r2SCAN+rVV10 gives a bilayer of H-MoSTe (Te-Mo-S from the bottom) on WSe2 sliding from AbA BaB to AbA CbC stacking (stacking listed bottom to top, anions in uppercase, layers strained to a common in-plane lattice constant) (remark: not checked against measurements) a lattice constant of 3.325 Å, a biaxial strain of the WSe2 layer of 0.66 %, a biaxial strain of the H-MoSTe (Te-Mo-S from the bottom) layer of -0.74 %, a magnitude of the electrostatic potential step across a lone H-MoSTe layer on this lattice of 1.536 V, a change in the electrostatic potential step (vacuum above minus below) of 26.1 mV and a switchable 2D polarization (half the magnitude of the change in the vertical dipole per area) of 0.116 pC/m.
optB86b-vdW predicts that a 5-layer stack of BN in Ab Bc Ca Bc Ca stacking (sites lettered from the bottom, anions in capitals) (remark: not checked against measurements) has a lattice constant (fixed at the lone layer's) of 2.510 Å, an interlayer binding energy (per interface) of 25.54 meV/Å², an electrostatic potential step (vacuum above minus below) of 285.2 mV and an out-of-plane 2D polarization (positive upward) of 2.525 pC/m.
LDA predicts that a 4-layer stack of WSe2 in AbA CaC AbA BaB stacking (sites lettered from the bottom, anions in capitals) (remark: not checked against measurements) has a lattice constant (fixed at the lone layer's) of 3.252 Å, an electrostatic potential step (vacuum above minus below) of 0.9 mV and an out-of-plane 2D polarization (positive upward) of 0.008 pC/m.
rev-vdW-DF2 gives an R-type WS2 homobilayer switching from AbA BcB to AbA CaC stacking by interlayer sliding (with +2% biaxial strain applied, stacking notation starts at the bottom, capitals mark anions) (remark: not checked against measurements) a lattice constant (fixed at the lone layer's with this strain) of 3.234 Å, a change in the electrostatic potential step (vacuum above minus below) of 135.5 mV, a switchable 2D polarization (half the magnitude of the change in the vertical dipole per area) of 0.600 pC/m, a 2D elastic constant C11 of one layer of 129.6 N/m and a 2D elastic constant C12 of one layer of 27.4 N/m.
r2SCAN+rVV10 gives an antiparallel bilayer of MoSe2 on WSe2 sliding from AbA BaB to AbA CbC stacking (stacking listed bottom to top, anions in uppercase, layers strained to a common in-plane lattice constant) (remark: not checked against measurements) a lattice constant of 3.303 Å, a biaxial strain of the WSe2 layer of -0.01 %, a biaxial strain of the MoSe2 layer of 0.01 %, a change in the electrostatic potential step (vacuum above minus below) of 1.8 mV, a switchable 2D polarization (half the magnitude of the change in the vertical dipole per area) of 0.008 pC/m and an interlayer binding energy (in AbA BaB stacking) of 21.78 meV/Å².
LDA gives an α-In2Se3 monolayer (relaxed from an initially polar configuration at a biaxial strain of +4%, lower cations in fourfold and upper cations in sixfold coordination) (remark: not checked against measurements) a lattice constant of 4.144 Å, a thickness between its outer atomic planes of 6.49 Å, a height of the middle anion above the metals' mean of 0.459 Å, an out-of-plane 2D polarization (positive upward) of -10.58 pC/m, an electrostatic potential step (vacuum above minus below) of -1.194 V and a mean in-plane 2D stress (positive if tensile) of 3.42 N/m.
optB86b-vdW predicts that a 7-layer stack of MoS2 in AbA BcB CaC AbA BcB CaC AbA stacking (sites lettered from the bottom, anions in capitals) (remark: not checked against measurements) has a lattice constant (fixed at the lone layer's) of 3.161 Å, an interlayer binding energy (per interface) of 25.25 meV/Å², an electrostatic potential step (vacuum above minus below) of -356.0 mV and an out-of-plane 2D polarization (positive upward) of -3.152 pC/m.
rev-vdW-DF2 predicts that an antiparallel bilayer of WS2 on MoS2 sliding from AbA BaB to AbA CbC stacking (sites lettered from the bottom, anions in capitals, strained to a common lattice) (remark: not checked against measurements) has a lattice constant of 3.167 Å, a change in the electrostatic potential step (vacuum above minus below) of -0.9 mV and a switchable 2D polarization (half the magnitude of the change in the vertical dipole per area) of 0.004 pC/m.
r2SCAN+rVV10 predicts that a stack of α-In2Se3-type Ga2Se3 (fourfold side down), α-In2Se3-type Ga2Se3 (fourfold side down) and α-In2Se3-type Ga2Se3 (fourfold side up) (bottom to top) in AbBcA BaAcB AcBbA stacking (anion positions in capital letters, lowest atomic plane first) (remark: not checked against measurements) has a lattice constant (fixed at the lone layer's) of 3.776 Å, a magnitude of the electrostatic potential step across a lone α-In2Se3-type Ga2Se3 layer on this lattice of 1.285 V, an interlayer binding energy (per interface) of 16.68 meV/Å², an electrostatic potential step (vacuum above minus below) of -1177.6 mV and an out-of-plane 2D polarization (positive upward) of -10.427 pC/m.
rev-vdW-DF2 gives 5L MoSe2 (AbA/BcB/AbA/BcB/AbA) (anion positions in capital letters, lowest atomic plane first) (remark: not checked against measurements) a lattice constant (fixed at the lone layer's) of 3.294 Å, an interlayer binding energy (per interface) of 22.60 meV/Å², an electrostatic potential step (vacuum above minus below) of 0.0 mV and an out-of-plane 2D polarization (positive upward) of 0.000 pC/m.
optB86b-vdW predicts that parallel-stacked bilayer H-MoTe2 sliding from AbA BcB to AbA CaC (with +1% biaxial strain applied, stacking notation starts at the bottom, capitals mark anions) (remark: not checked against measurements) has a lattice constant (fixed at the lone layer's with this strain) of 3.554 Å, a change in the electrostatic potential step (vacuum above minus below) of 123.8 mV, a switchable 2D polarization (half the magnitude of the change in the vertical dipole per area) of 0.548 pC/m, a 2D elastic constant C11 of one layer of 82.7 N/m and a 2D elastic constant C12 of one layer of 18.8 N/m.
rev-vdW-DF2 predicts that a 3-layer stack of GaS in AbbA BccB AbbA stacking (anion positions in capital letters, lowest atomic plane first) (remark: not checked against measurements) has a lattice constant (fixed at the lone layer's) of 3.600 Å, an interlayer binding energy (per interface) of 15.86 meV/Å², an electrostatic potential step (vacuum above minus below) of 0.0 mV and an out-of-plane 2D polarization (positive upward) of 0.000 pC/m.
r2SCAN+rVV10 predicts that a 6-layer stack of InSe in AbbA BccB CaaC AbbA BccB CaaC stacking (sites lettered from the bottom, anions in capitals) has a lattice constant (fixed at the lone layer's) of 4.005 Å.
rev-vdW-DF2 predicts that a 3-layer stack of MoSi2N4 in AbBcBbA CaAbAaC AcCbCcA stacking (anion positions in capital letters, lowest atomic plane first) (remark: not checked against measurements) has a lattice constant (fixed at the lone layer's) of 2.903 Å, an interlayer binding energy (per interface) of 24.17 meV/Å², an electrostatic potential step (vacuum above minus below) of -136.0 mV and an out-of-plane 2D polarization (positive upward) of -1.204 pC/m.